Computed values

formula  symmetry  system  method  remark  result
cubic Al  #225  substitutional-interstitial Mo-O pair (Mo on the Al site), supercell of 108 sites, d_pair = 2.19 Å, no host neighbors in common, CN(O–Al) = 3  r2SCAN  not checked against measurements  binding energy (positive for attraction) -0.706 eV
Zn (single atom) / free-standing 1L h-BN with divacancy  -  -  RPBE on r²SCAN+rVV10 geometries  the same calculation in r2SCAN+rVV10 missed its lab check  binding energy at the global-minimum site with respect to the free atom, positive if bound 4.16 eV; energy of the most strongly bound site measured from the adatom state on the pristine sheet -4.26 eV
one ruthenium atom on a free-standing, defect-free graphene sheet  -  -  r²SCAN+rVV10  this method missed its lab check  binding energy at the global-minimum site with respect to the free atom, positive if bound 1.44 eV; energy at the top of the pass-through barrier, relative to the atom far from the sheet 6.23 eV; energy at the most stable site relative to bulk Ru 5.23 eV; transition-state energy for passing through the sheet, relative to bulk Ru 12.90 eV
one Al atom on free-standing graphene with a single C vacancy, at 4% biaxial tension  -  -  rev-vdW-DF2 on r²SCAN+rVV10 geometries  the same calculation in r2SCAN+rVV10 missed its lab check  binding energy at the global-minimum site with respect to the free atom, positive if bound 6.81 eV; energy at the top of the pass-through barrier, relative to the atom far from the sheet -6.71 eV; energy of the most strongly bound site measured from the adatom state on the pristine sheet -5.35 eV; energy change from an adatom on the pristine sheet to the transition state for crossing the sheet -5.26 eV
lone sodium (Na) atom on free-standing monolayer h-BN with an isolated B vacancy, lattice stretched 6% in both in-plane directions  -  -  RPBE on r²SCAN+rVV10 geometries  the same calculation in r2SCAN+rVV10 missed its lab check  binding energy at the global-minimum site with respect to the free atom, positive if bound 3.71 eV; energy at the top of the pass-through barrier, relative to the atom far from the sheet -1.93 eV; energy of the most strongly bound site measured from the adatom state on the pristine sheet -3.74 eV; energy change from an adatom on the pristine sheet to the transition state for crossing the sheet -1.96 eV
Sb adatom on a free-standing 1H-NbS2 monolayer containing a single top-layer S vacancy  -  -  r²SCAN+rVV10 on rev-vdW-DF2 geometries  this method missed its lab check; noisy, as this method makes the sheet falsely magnetic  binding energy at the global-minimum site with respect to the free atom, positive if bound 2.73 eV; energy at the top of the pass-through barrier, relative to the atom far from the sheet 1.27 eV; energy of the most strongly bound site measured from the adatom state on the pristine sheet -0.44 eV; energy change from an adatom on the pristine sheet to the transition state for crossing the sheet 3.56 eV
Mo  Im-3m  Ti-Ti pair (Ti on Mo's site), 108-site supercell, 3.14 Å apart, on lattice sites 3.15 Å apart, sharing 4 host neighbours  RPBE on rescaled r²SCAN geometries  the same calculation in r2SCAN missed its lab check on indium's pairs in Cu and Ag  binding energy (positive for attraction) -0.094 eV
isolated Ag atom on substrate-free 1H-WS2 single layer with a same-side S vacancy pair on nearest-neighbour sites of the upper face  -  -  HSE06+rVV10 on r²SCAN+rVV10 geometries  the same calculation in r2SCAN+rVV10 missed its lab check  binding energy at the global-minimum site with respect to the free atom, positive if bound 2.43 eV; energy at the top of the pass-through barrier, relative to the atom far from the sheet 3.74 eV; energy of the most strongly bound site measured from the adatom state on the pristine sheet -1.86 eV; energy change from an adatom on the pristine sheet to the transition state for crossing the sheet 4.30 eV
isolated lead atom on a free-standing hexagonal BN monolayer with a single nitrogen vacancy  -  -  RPBE on r²SCAN+rVV10 geometries  the same calculation in r2SCAN+rVV10 missed its lab check  binding energy at the global-minimum site with respect to the free atom, positive if bound 1.48 eV; energy at the top of the pass-through barrier, relative to the atom far from the sheet 4.93 eV; energy of the most strongly bound site measured from the adatom state on the pristine sheet -1.46 eV; energy change from an adatom on the pristine sheet to the transition state for crossing the sheet 4.95 eV
cubic Cu  #225  substitutional Cl-P pair (both on Cu sites), separated by 3.65 Å, their lattice sites by 3.57 Å, 4 host atoms adjacent to both, 108-site supercell  r2SCAN  this method missed its lab check on indium's pairs in Cu and Ag  binding energy (positive for attraction) 0.136 eV
one Al atom on free-standing monolayer 1T-PtSe2 with one Se vacancy in the upper face  -  -  r²SCAN+rVV10  this method missed its lab check; may not be converged  binding energy at the global-minimum site with respect to the free atom, positive if bound 4.81 eV; energy at the top of the pass-through barrier, relative to the atom far from the sheet -2.18 eV; energy at the most stable site relative to bulk Al -1.07 eV; transition-state energy for passing through the sheet, relative to bulk Al 1.55 eV; energy of the most strongly bound site measured from the adatom state on the pristine sheet -2.88 eV; energy change from an adatom on the pristine sheet to the transition state for crossing the sheet -0.25 eV
one Ca atom on free-standing pristine monolayer 1T-SnS2  -  -  HSE06+rVV10 on r²SCAN+rVV10 geometries  the same calculation in r2SCAN+rVV10 missed its lab check  binding energy at the global-minimum site with respect to the free atom, positive if bound 4.86 eV; energy at the top of the pass-through barrier, relative to the atom far from the sheet -1.68 eV
lone silver atom on a free-standing one-layer 1H-MoSe2 membrane with a small pore of two neighbouring missing Se columns  -  -  HSE06+rVV10 on r²SCAN+rVV10 geometries  the same calculation in r2SCAN+rVV10 missed its lab check  binding energy at the global-minimum site with respect to the free atom, positive if bound 2.51 eV; energy at the top of the pass-through barrier, relative to the atom far from the sheet -1.53 eV; energy of the most strongly bound site measured from the adatom state on the pristine sheet -1.77 eV; energy change from an adatom on the pristine sheet to the transition state for crossing the sheet -0.79 eV
In adatom on free-standing DV-graphene with 4 rim C atoms exchanged for O  -  -  r²SCAN+rVV10  this method missed its lab check  binding energy at the global-minimum site with respect to the free atom, positive if bound 1.30 eV; energy at the top of the pass-through barrier, relative to the atom far from the sheet 1.53 eV; energy at the most stable site relative to bulk In 1.35 eV; transition-state energy for passing through the sheet, relative to bulk In 4.18 eV; energy of the most strongly bound site measured from the adatom state on the pristine sheet -0.36 eV; energy change from an adatom on the pristine sheet to the transition state for crossing the sheet 2.47 eV
one Sn atom on a free-standing trigonal-prismatic (1H) WSe2 monolayer lacking one Se atom in the upper face and the Se atom directly beneath it  -  -  r²SCAN+rVV10  this method missed its lab check  binding energy at the global-minimum site with respect to the free atom, positive if bound 2.86 eV; energy at the top of the pass-through barrier, relative to the atom far from the sheet 0.10 eV; energy at the most stable site relative to bulk Sn 0.53 eV; transition-state energy for passing through the sheet, relative to bulk Sn 3.49 eV; energy of the most strongly bound site measured from the adatom state on the pristine sheet -1.87 eV; energy change from an adatom on the pristine sheet to the transition state for crossing the sheet 1.08 eV
one Ni atom on suspended single-layer 1H-WS2 with a vacancy cluster of one W plus three nearest-neighbour S atoms, cut from the top face  -  -  RPBE on r²SCAN+rVV10 geometries  the same calculation in r2SCAN+rVV10 missed its lab check  binding energy at the global-minimum site with respect to the free atom, positive if bound 4.65 eV; energy at the top of the pass-through barrier, relative to the atom far from the sheet -4.62 eV; energy of the most strongly bound site measured from the adatom state on the pristine sheet -2.28 eV; energy change from an adatom on the pristine sheet to the transition state for crossing the sheet -2.24 eV